Computed values

Formula  Space group  Method  Result
rhombohedral BaNa₂Rb₂Sb₂  R3̄m  r2SCAN+rVV10  shortest Na–Sb distance 3.19 Å; shortest Na–Ba distance 3.57 Å; shortest Rb–Rb distance 3.73 Å
monoclinic Zn₂MnCr  Pm  r2SCAN  shortest Zn–Zn distance 2.53 Å; shortest Cr–Mn distance 2.59 Å
monoclinic CoCuRb₂Cl₆  C2/m  r2SCAN+U  shortest Cu–Cl distance 2.31 Å; shortest Co–Cl distance 2.32 Å; shortest Rb–Cl distance 3.43 Å
tetragonal IrYLa₂Sr  P4/mmm  r2SCAN  shortest La–Ir distance 2.85 Å; shortest Y–Ir distance 2.86 Å; shortest Sr–Y distance 4.03 Å
trigonal V₂CeK₃O₈  P3̄m1  r2SCAN+U  shortest V–O distance 1.65 Å; shortest Ce–O distance 2.36 Å; shortest K–O distance 2.53 Å
Cs2PbF4  I4/mmm  r2SCAN  shortest Pb–F distance 2.41 Å; shortest Cs–F distance 2.85 Å
monoclinic CeLiNa₂Cl₆  P2₁/c  r2SCAN+U  shortest Li–Cl distance 2.53 Å; shortest Ce–Cl distance 2.75 Å; shortest Na–Cl distance 2.82 Å
orthorhombic TaRbTeO₆  Imma  r2SCAN  shortest Te–O distance 1.90 Å; shortest Ta–O distance 1.95 Å; shortest Rb–O distance 3.16 Å